Calculated properties

Crystal	Symmetry	Case	Functional	Volume per atom [Å^3/atom]
In2Al5Sb4As3	R3m	at 3 GPa	LC-ωPBE+SOC	25.8